Computed values

At the PBE+D3(BJ) level, HfSnS₄ [P2/m] (+1.5% biaxial strain in the (100) plane) (remark: without LO-TO splitting) shows a highest optical phonon frequency at Γ of 319 1/cm.